According to optB88-vdW//rev-vdW-DF2, CH3NCH2 adsorbed on Si-terminated Mo5Si3(110) (remark: the same calculation in rev-vdW-DF2 missed its lab check) has an E$_{ads}$ (negative if bound) of -2.28 eV and a formation energy (gas-phase references: CH$_{4}$, NH$_{3}$, H$_{2}$) of 0.76 eV.
At the optB88-vdW//rev-vdW-DF2 level, RuO$_{4}$ adsorbed on Ru/Si-terminated CsCl-type RuSi(110) precovered with 12.3 O per nm² (A = 0.97 nm²) (remark: the same calculation in rev-vdW-DF2 missed its lab check on clean surfaces; the surface itself rearranges; the layer rearranges into a higher form than its reference, and a lower one may exist; an adsorbed state may be short-lived; the layer has a lower arrangement that the search missed; the search may have missed a lower arrangement of the layer; may include a further rebuilding of the surface) shows an E$_{ads}$ (negative if bound) of -4.64 eV and a change in E$_{ads}$ with respect to the pristine surface (positive = less strongly bound) of 0.62 eV.
According to HSE06-D3//r2SCAN+rVV10, EtSH adsorbed on bare amorphous HfO2 (molecularly adsorbed at 0.84 per nm²) (remark: not checked against measurements; one small patch, and a learned potential made the glass; at best metastable, as a reacted form is lower in r2SCAN+rVV10) has an adsorption energy E$_{ads}$ (negative = exothermic) of -1.62 eV.
According to RPBE//rev-vdW-DF2, MoCl$_{5}$* on Cl-precovered Mo(321), 7.2 Cl nm⁻² (A = 1.11 nm²) (remark: the same calculation in rev-vdW-DF2 missed its lab check on clean surfaces; the layer rearranges into a higher form than its reference, and a lower one may exist) has an E$_{ads}$ (negative if bound) of 0.54 eV.